Relaxed structures from a DFT study of Bi on Ge's site next to Si on Ge's site in Ge (Fd-3m); at the measured lattice

They can include metastable forms, forms that only their symmetry keeps from distorting, and reference structures, such as a clean host or a free molecule. Many lattices were held, and may come from another functional. Learned potentials proposed many of the starting structures, and made any amorphous part.

A supercell with the defect (1 Bi, 62 Ge and 1 Si atoms, charge +1), relaxed in r2SCAN:
64
Lattice="-11.3141 0.0001 0 -0.0001 11.3155 0 0 0 -11.3156" pbc="T T T"
Ge -4.951 0.692 -10.609
Ge -7.768 3.547 -10.6
Ge -2.124 3.54 -10.606
Ge -4.971 6.344 -10.593
Ge -10.622 6.364 -10.609
Ge -7.774 9.191 -10.606
Ge -10.48 0.834 -10.493
Si -2.268 9.048 -10.462
Ge -6.357 2.117 -9.194
Ge -0.719 2.154 -9.158
Ge -3.542 4.943 -9.187
Ge -9.197 4.958 -9.194
Ge -6.372 7.773 -9.187
Ge -0.726 7.757 -9.172
Ge -9.16 10.596 -9.158
Ge -3.558 10.589 -9.171
Ge -7.762 0.708 -7.765
Ge -2.121 0.692 -7.779
Ge -4.955 3.529 -7.775
Ge -10.606 3.552 -7.765
Ge -2.137 6.345 -7.759
Ge -7.785 6.36 -7.775
Ge -10.622 9.194 -7.779
Ge -4.97 9.177 -7.759
Ge -9.183 2.132 -6.372
Ge -3.535 2.117 -6.372
Ge -0.709 4.95 -6.364
Ge -6.363 4.951 -6.366
Ge -9.197 7.78 -6.372
Ge -3.542 7.773 -6.357
Ge -6.365 10.607 -6.364
Ge -0.709 10.606 -6.362
Ge -10.603 0.712 -4.971
Ge -4.965 0.708 -4.967
Ge -7.777 3.538 -4.953
Ge -2.13 3.547 -4.962
Ge -10.606 6.35 -4.968
Ge -7.768 9.185 -4.962
Ge -2.124 9.191 -4.955
Ge -4.955 6.36 -4.944
Ge -0.676 2.158 -3.572
Ge -0.719 7.744 -3.569
Ge -9.157 10.639 -3.572
Ge -3.571 10.596 -3.569
Ge -6.357 2.132 -3.546
Ge -9.183 4.958 -3.546
Ge -3.535 4.958 -3.531
Ge -6.357 7.78 -3.531
Ge -2.237 0.835 -2.25
Ge -10.479 9.078 -2.25
Ge -7.759 0.712 -2.126
Ge -10.602 3.556 -2.126
Ge -4.964 3.553 -2.123
Ge -7.762 6.35 -2.123
Ge -2.121 6.364 -2.107
Ge -4.951 9.194 -2.107
Ge -9.157 2.157 -0.738
Ge -3.571 2.154 -0.695
Ge -6.365 4.95 -0.705
Ge -0.709 4.947 -0.705
Ge -9.16 7.744 -0.695
Ge -3.558 7.757 -0.688
Ge -6.367 10.607 -0.705
Bi -0.744 10.571 -0.671

A supercell with the defect (1 Bi, 62 Ge and 1 Si atoms, charge +1), relaxed in HSE06:
64
Lattice="-11.3141 0.0001 0 -0.0001 11.3155 0 0 0 -11.3156" pbc="T T T"
Ge -4.953 0.694 -10.608
Ge -7.769 3.545 -10.601
Ge -2.124 3.54 -10.606
Ge -4.966 6.349 -10.597
Ge -10.62 6.362 -10.608
Ge -7.775 9.191 -10.606
Ge -10.485 0.829 -10.493
Si -2.263 9.052 -10.467
Ge -6.359 2.12 -9.193
Ge -0.72 2.154 -9.159
Ge -3.54 4.947 -9.19
Ge -9.195 4.956 -9.193
Ge -6.368 7.775 -9.19
Ge -0.721 7.763 -9.177
Ge -9.161 10.595 -9.159
Ge -3.552 10.595 -9.177
Ge -7.765 0.709 -7.765
Ge -2.122 0.694 -7.777
Ge -10.605 3.549 -7.765
Ge -4.954 3.532 -7.776
Ge -2.133 6.349 -7.763
Ge -7.782 6.361 -7.776
Ge -10.62 9.193 -7.777
Ge -4.966 9.182 -7.764
Ge -9.186 2.129 -6.369
Ge -3.537 2.12 -6.37
Ge -6.364 4.951 -6.365
Ge -0.708 4.951 -6.365
Ge -9.195 7.778 -6.37
Ge -3.54 7.775 -6.361
Ge -6.364 10.608 -6.365
Ge -0.709 10.607 -6.363
Ge -10.606 0.708 -4.966
Ge -4.965 0.709 -4.964
Ge -7.779 3.536 -4.951
Ge -2.129 3.545 -4.96
Ge -10.605 6.35 -4.964
Ge -7.769 9.186 -4.96
Ge -2.124 9.191 -4.954
Ge -4.954 6.361 -4.947
Ge -0.679 2.154 -3.569
Ge -0.72 7.744 -3.568
Ge -9.16 10.636 -3.569
Ge -3.571 10.595 -3.568
Ge -6.36 2.129 -3.543
Ge -9.186 4.954 -3.543
Ge -3.537 4.956 -3.534
Ge -6.359 7.778 -3.534
Ge -2.237 0.829 -2.244
Ge -10.485 9.078 -2.244
Ge -7.763 0.708 -2.123
Ge -4.965 3.55 -2.124
Ge -10.606 3.551 -2.123
Ge -7.765 6.35 -2.124
Ge -2.122 6.362 -2.109
Ge -4.953 9.193 -2.109
Ge -9.16 2.154 -0.735
Ge -3.571 2.154 -0.694
Ge -0.709 4.948 -0.706
Ge -6.364 4.951 -0.707
Ge -9.161 7.744 -0.694
Ge -3.552 7.763 -0.693
Ge -6.366 10.607 -0.706
Bi -0.743 10.572 -0.671

A supercell with the defect (1 Bi, 62 Ge and 1 Si atoms, charge +1), relaxed in PBEsol:
64
Lattice="-11.3141 0.0001 0 -0.0001 11.3155 0 0 0 -11.3156" pbc="T T T"
Ge -4.953 0.694 -10.609
Ge -7.77 3.544 -10.601
Ge -2.125 3.539 -10.606
Ge -4.968 6.347 -10.597
Ge -10.62 6.361 -10.609
Ge -7.776 9.191 -10.606
Ge -10.481 0.833 -10.492
Si -2.274 9.042 -10.456
Ge -6.358 2.12 -9.193
Ge -0.719 2.154 -9.158
Ge -3.539 4.947 -9.19
Ge -9.195 4.956 -9.193
Ge -6.367 7.776 -9.19
Ge -0.719 7.76 -9.174
Ge -9.16 10.596 -9.158
Ge -3.555 10.597 -9.174
Ge -7.764 0.709 -7.765
Ge -2.121 0.695 -7.776
Ge -4.953 3.532 -7.776
Ge -10.605 3.55 -7.765
Ge -2.133 6.347 -7.762
Ge -7.782 6.361 -7.776
Ge -10.619 9.194 -7.776
Ge -4.968 9.182 -7.762
Ge -9.185 2.13 -6.37
Ge -3.536 2.12 -6.371
Ge -0.708 4.949 -6.364
Ge -6.363 4.951 -6.366
Ge -9.195 7.779 -6.371
Ge -3.539 7.776 -6.361
Ge -6.365 10.608 -6.364
Ge -0.709 10.606 -6.362
Ge -10.605 0.709 -4.968
Ge -4.965 0.709 -4.965
Ge -7.778 3.536 -4.951
Ge -2.129 3.544 -4.959
Ge -10.606 6.35 -4.965
Ge -7.77 9.186 -4.959
Ge -2.124 9.191 -4.953
Ge -4.953 6.361 -4.947
Ge -0.675 2.156 -3.57
Ge -0.719 7.743 -3.569
Ge -9.159 10.64 -3.57
Ge -3.572 10.596 -3.569
Ge -6.359 2.13 -3.544
Ge -9.185 4.956 -3.544
Ge -3.536 4.957 -3.534
Ge -6.358 7.779 -3.534
Ge -2.239 0.834 -2.249
Ge -10.48 9.076 -2.249
Ge -7.761 0.709 -2.124
Ge -10.605 3.554 -2.124
Ge -4.965 3.55 -2.124
Ge -7.764 6.35 -2.124
Ge -2.121 6.362 -2.109
Ge -4.953 9.194 -2.109
Ge -9.159 2.155 -0.739
Ge -3.572 2.155 -0.695
Ge -6.365 4.949 -0.706
Ge -0.709 4.948 -0.705
Ge -9.16 7.743 -0.695
Ge -3.555 7.76 -0.695
Ge -6.367 10.606 -0.705
Bi -0.749 10.567 -0.667

A supercell with the defect (1 Bi, 62 Ge and 1 Si atoms, charge +1), relaxed in RPBE:
64
Lattice="-11.3141 0.0001 0 -0.0001 11.3155 0 0 0 -11.3156" pbc="T T T"
Ge -4.952 0.693 -10.609
Ge -7.771 3.544 -10.601
Ge -2.124 3.539 -10.606
Ge -4.967 6.348 -10.597
Ge -10.621 6.363 -10.609
Ge -7.776 9.191 -10.606
Ge -10.482 0.833 -10.492
Si -2.272 9.044 -10.458
Ge -6.358 2.118 -9.193
Ge -0.721 2.153 -9.158
Ge -3.54 4.947 -9.19
Ge -9.196 4.957 -9.193
Ge -6.368 7.775 -9.19
Ge -0.722 7.763 -9.178
Ge -9.161 10.594 -9.158
Ge -3.552 10.594 -9.178
Ge -7.764 0.709 -7.766
Ge -2.121 0.693 -7.778
Ge -4.953 3.532 -7.776
Ge -10.605 3.55 -7.766
Ge -2.133 6.348 -7.763
Ge -7.782 6.362 -7.776
Ge -10.621 9.194 -7.778
Ge -4.966 9.182 -7.763
Ge -9.185 2.13 -6.371
Ge -3.536 2.118 -6.371
Ge -0.708 4.95 -6.364
Ge -6.364 4.951 -6.365
Ge -9.196 7.779 -6.371
Ge -3.539 7.776 -6.361
Ge -6.365 10.607 -6.364
Ge -0.71 10.606 -6.362
Ge -10.605 0.709 -4.969
Ge -4.964 0.709 -4.966
Ge -7.778 3.536 -4.951
Ge -2.129 3.544 -4.959
Ge -10.605 6.35 -4.966
Ge -7.77 9.186 -4.959
Ge -2.124 9.191 -4.954
Ge -4.953 6.362 -4.947
Ge -0.674 2.155 -3.569
Ge -0.721 7.743 -3.568
Ge -9.159 10.641 -3.569
Ge -3.572 10.595 -3.568
Ge -6.358 2.13 -3.544
Ge -9.185 4.956 -3.544
Ge -3.536 4.957 -3.533
Ge -6.358 7.779 -3.533
Ge -2.238 0.834 -2.248
Ge -10.48 9.077 -2.248
Ge -7.76 0.709 -2.124
Ge -10.605 3.554 -2.124
Ge -4.964 3.551 -2.124
Ge -7.764 6.351 -2.124
Ge -2.121 6.363 -2.108
Ge -4.952 9.194 -2.108
Ge -9.16 2.154 -0.74
Ge -3.572 2.154 -0.693
Ge -6.365 4.95 -0.706
Ge -0.71 4.948 -0.705
Ge -9.161 7.743 -0.693
Ge -3.552 7.763 -0.692
Ge -6.367 10.606 -0.705
Bi -0.751 10.565 -0.665
